First-principles data

At the DFT (r2SCAN) level, a dilute Cu impurity in WIr$_{7}$ (space group Fm$\bar{3}$m) shows a heat of solution of Cu of -1.04 eV, a heat of solution of Cu at saturation of -1.04 eV, a change of volume by one atom of Cu of -2.7 Å³ and an excess of the heat at saturation over that from the element of 0.00 eV.
According to r²SCAN+rVV10, Hg$_{5}$(SO$_{4}$)S$_{4}$ (space group I$\bar{4}$) has a net magnetic moment of 0.00 μB/atom.
At the DFT (r2SCAN) level, Rb2SrTi2O6 (space group I4/mmm) shows a net magnetic moment of 0.00 μB/atom.
According to hybrid DFT (HSE06), In$_{2}$Al(BO$_{3}$)$_{3}$ (space group P$\bar{3}$c1) has a computed band gap of 5.31 eV.
At the DFT (r2SCAN) level, TaNbS (space group P4/mmm) shows a formation energy of -0.74 eV/atom.
According to DFT (r2SCAN), the Heusler Co$_{2}$FeSi(110) surface has a work function of 4.87 eV.
At the DFT (r2SCAN) level, LaAl$_{3}$C$_{3}$ (space group P$\bar{6}$m2) shows a volume of 13.3 Å³/atom.
At the hybrid DFT (HSE06) level, La3BeAlO7 (space group P63) shows a computed least direct gap of 6.10 eV.
At the r²SCAN+rVV10 level, LuAcSe$_{3}$ (space group Pnma) shows a binding energy of a hydrogen-like donor of 50.2 meV, an orbital radius of a hydrogen-like donor of 8.2 Å and a static permittivity that screens a point charge of 17.7.
According to DFT (r2SCAN), KZr$_{6}$Se$_{8}$ (space group P$\bar{3}$) has a net magnetic moment of 0.00 μB/atom.
According to r²SCAN+rVV10, Li$_{7}$Ag$_{2}$As$_{3}$ (space group P6$_{3}$/m) has a volume of 16.5 Å³/atom.
According to DFT (r2SCAN), Na$_{2}$BiNbO$_{6}$ (space group R3) has a bulk modulus of 133 GPa.